{"compound": "amorphous In-Ga-Zn oxide (In:Ga:Zn = 3:2:1)", "system": "Ga atom (bonded to 4 O; 2.91 Å from the defect) at an O vacancy holding one H (charge +1; as H on metal; the missing O was bonded to 2 In and 1 Zn; nearest metals In at 1.9 Å, Zn at 2.3 Å, In at 2.6 Å, Ga at 2.9 Å and Ga at 3.3 Å)", "method": "DFT-r2SCAN", "remark": "not checked against measurements; a learned potential made the glass; includes a lasting rearrangement of the glass; without the cell's charged background, about 0.2 eV higher per unit of positive charge; with the core hole its sign may differ", "initial-state Ga 1s binding-energy shift (relative to its element's mean in the defect-free film) [eV]": 0.30, "initial-state Ga 1s binding-energy shift (relative to the same atom without the defect) [eV]": 0.14}
{"compound": "HfF4(100) with a single HfF4 unit added", "system": "ligand transfer F* + SiCl4 → Cl* + SiFCl3, which hands Cl to the added Hf atom (originally bonded to 6 F), lateral cell area of 1.52 nm²", "method": "HSE06-D3(BJ)//r2SCAN+rVV10", "remark": "not checked against measurements", "adsorption energy before reaction (negative if bound) [eV]": -0.56, "reaction energy (from the separated reactants to the separated products) [eV]": -0.09, "reaction energy (from the separated reactants to the adsorbed products, before desorption) [eV]": -0.75, "desorption energy of the gaseous product [eV]": 0.65, "reaction energy (from the separated reactants to the separated products, in the surface's lowest form found) [eV]": -0.26}
{"compound": "aqueous conversion of [TiO(SO4)(H2O)4] (octahedral, singlet, ligand bound by 1 sulfuryl O) to [Ti(SO4)(OH)2(H2O)3] (octahedral, singlet, ligand bound by 1 sulfuryl O)", "system": "balanced by liquid water; ligand, in any protonation state: sulfate", "method": "ωB97M-V/SMD//B3LYP-D4 with 12 explicit outer waters and a learned potential's vibrations", "remark": "not checked against measurements; unsure by about 10 kJ/mol", "standard Gibbs energy change at 25 °C [kJ/mol]": 11.0}
{"compound": "near-interface Si dangling-bond defect (three O neighbors) in the polar-face SiO2/4H-SiC stack after substitution of As for the undercoordinated atom", "system": "4.6 Å into a-SiO2 from interface 1 (a-SiO2 on Si-face (0001) 4H-SiC)", "method": "DFT-r2SCAN", "remark": "one site in one model; not checked against measurements", "passivation reaction energy (negative if exothermic) exchanging atoms with grey As and Si (Fermi level at mid-gap of 4H-SiC) [eV]": 1.78}